{"formula": "Tl2GeBr4", "sg": "C2/m", "xc": "r2SCAN+rVV10", "Bader partial charge averaged over Tl sites [e]": 0.69, "Bader partial charge averaged over Ge sites [e]": 1.01, "Bader partial charge averaged over Br sites [e]": -0.60}
{"formula": "monoclinic CaLaIrGe₂", "sg": "C2/m", "xc": "DFT-r2SCAN", "imaginary dielectric function ε2 (interband only) at 0.5 eV": 38, "imaginary dielectric function ε2 (interband only) at 0.75 eV": 23, "imaginary dielectric function ε2 (interband only) at 1 eV": 19, "imaginary dielectric function ε2 (interband only) at 1.25 eV": 17, "imaginary dielectric function ε2 (interband only) at 1.5 eV": 16, "imaginary dielectric function ε2 (interband only) at 2 eV": 15}
{"formula": "hexagonal BaLaPt₈B₂", "sg": "P6/mmm", "xc": "DFT-r2SCAN", "unscreened Drude ħω_p [eV]": 3.67, "smallest principal value of unscreened ħω_p [eV]": 2.59, "−ε′/ε″ (633 nm)": 0.07, "solar absorptance αs (opaque) [%]": 41, "T_lum (film thickness 10 nm) [%]": 23, "energy width ΔE of the hyperbolic window [eV]": 0.00}
{"formula": "orthorhombic V₂IrPd₃", "sg": "Pmm2", "xc": "DFT-r2SCAN", "Bader partial charge averaged over V sites [e]": 1.20, "Bader partial charge averaged over Ir sites [e]": -0.84, "Bader partial charge averaged over Pd sites [e]": -0.52}